crystal; system; functional; remark; vacuum level of the positively polarized surface relative to the negatively polarized surface [eV]
polar o-phase (Pca21) HfO2 (011) film with 8 layers of metal ions and vacuum on both sides; P ∥ c, 3 NH3(ads) per face, 37 Å² cell; PBEsol on r2SCAN+rVV10 geometries; "not checked against measurements; some molecules are loosely bound and turn easily; sensitive to the arrangement of H"; -0.99
polar o-phase (Pca21) ZrO2 (001) film with 6 layers of metal ions and vacuum on both sides; polar c axis, 1×2 supercell, 2 OH⁻ adsorbed on the positive surface and as many H⁺ on the negative surface per 53 Å² cell; LDA on r2SCAN+rVV10 geometries; "not checked against measurements; sensitive to the arrangement of H"; 0.91
polar o-phase (Pca21) Hf0.5Zr0.5O2 (101) film with 12 layers of metal ions and vacuum on both sides; [001] polar axis, Hf and Zr on alternating atomic planes, pristine surfaces; PBEsol on r2SCAN+rVV10 geometries; "not checked against measurements; it may have no barrier to the lower form; only metastable"; -3.07
wurtzite ZnO (0001) slab model (space group P63mc, 6 cation layers, no substrate); cell: 2×2, cell area: 36 Å², adsorbates per cell: 2 × (Cl⁻ on positive face + H⁺ on negative face); LDA on r2SCAN+rVV10 geometries; "not checked against measurements; sensitive to the arrangement of H"; 2.33